First-principles data

| Crystal | Symmetry | Case | Theory | Remark | Result |
|---|---|---|---|---|---|
| Os₂Si₃ (osmium sesquisilicide) | Pbcn | nitrogen at the silicon position (NSi), on the 8d position, fractional coordinates 0.13, 0.4, 0.4 | r2SCAN with HSE06 band edges | further charges may be stable | number of unpaired spins in charge state +1 0.00; number of unpaired spins in charge state 0 1; number of unpaired spins in charge state -1 0.00; number of unpaired spins in charge state -3 0.00 |
| Na₂Mg₂NiH₆ | Pnma | missing magnesium atom (VMg) | r2SCAN with HSE06 band edges | further charges may be stable | number of unpaired spins in charge state 0 0.00; number of unpaired spins in charge state -1 1; number of unpaired spins in charge state -2 0.00 |
| tetragonal strontium stannate | - | missing strontium atom (VSr) | r2SCAN with HSE06 band edges | - | number of unpaired spins in charge state -1 1; number of unpaired spins in charge state -2 0.00 |
| LuAG (lutetium aluminum garnet) | - | silicon at the aluminum position (SiAl), on the 24d position, fractional coordinates 0.38, 0, 0.25 | r2SCAN with HSE06 band edges | further charges may be stable | number of unpaired spins in charge state +1 0.00; number of unpaired spins in charge state 0 1 |
| BaSb₂Se₄ | P2₁/c | missing selenium atom (VSe), Wyckoff position 4e at (0.23, 0.16, 0.57) | r2SCAN+rVV10 with HSE06 band edges | further charges may be stable | number of unpaired spins in charge state +2 0.00; number of unpaired spins in charge state +1 1; number of unpaired spins in charge state 0 0.00 |
| Cu₃GaAl₂Se₆ | C2 | iron at the copper position (FeCu), 2a site at (0, 0, 0) | r2SCAN with HSE06 band edges | - | number of unpaired spins in charge state +1 4; number of unpaired spins in charge state 0 3 |
| rosiaite-type calcium metaantimonate | - | lithium at the calcium position (LiCa) | r2SCAN with HSE06 band edges | - | number of unpaired spins in charge state +3 2; number of unpaired spins in charge state 0 1; number of unpaired spins in charge state -1 0.00 |
| BaTe₂F₁₀ | C2/c | native fluorine interstitial (Fᵢ) | r2SCAN+rVV10 with HSE06 band edges | - | number of unpaired spins in charge state +1 0.00; number of unpaired spins in charge state 0 1; number of unpaired spins in charge state -1 0.00 |
| 2H-tungsten diselenide | - | carbon at an interstitial site (Cᵢ) | r2SCAN+rVV10 with HSE06 band edges | - | number of unpaired spins in charge state 0 0.00; number of unpaired spins in charge state -1 1; number of unpaired spins in charge state -2 0.00 |
| GaAl2As3 | Cc | As on Ga's site | r2SCAN with HSE06 band edges | - | number of unpaired spins in charge state +2 0.00; number of unpaired spins in charge state +1 1; number of unpaired spins in charge state 0 0.00; number of unpaired spins in charge state -1 1 |
| Ba2Nb2O7 | Cmc21 | interstitial O | r2SCAN with HSE06 band edges | further charges may be stable | number of unpaired spins in charge state +3 1; number of unpaired spins in charge state +1 1; number of unpaired spins in charge state 0 0.00; number of unpaired spins in charge state -2 0.00 |
| Cd4ZnTe5 | R3m | interstitial Cd | r2SCAN+rVV10 with HSE06 band edges | - | number of unpaired spins in charge state +2 0.00; number of unpaired spins in charge state +1 1; number of unpaired spins in charge state 0 0.00 |
| Zn₃(AsO₄)₂ (zinc orthoarsenate) | P2₁/c | lithium at the zinc position (LiZn), Wyckoff position 4e at (0.02, 0.14, 0.61) | r2SCAN with HSE06 band edges | further charges may be stable | number of unpaired spins in charge state 0 1; number of unpaired spins in charge state -1 0.00 |
| Ba2Ge2Te5 | Pna21 | As on Te's site, site 4a at 0.06 0.68 0.95 | r2SCAN+rVV10 with HSE06 band edges | - | number of unpaired spins in charge state 0 1; number of unpaired spins in charge state -1 0.00 |
| ZnSnF6 | R-3 | interstitial F | r2SCAN with HSE06 band edges | - | number of unpaired spins in charge state 0 1; number of unpaired spins in charge state -1 0.00 |
| 1T-tin(IV) sulfide | - | native tin interstitial (Snᵢ) | r2SCAN+rVV10 with HSE06 band edges | further charges may be stable | number of unpaired spins in charge state +4 0.00; number of unpaired spins in charge state +3 1; number of unpaired spins in charge state +2 0.00; number of unpaired spins in charge state 0 0.00 |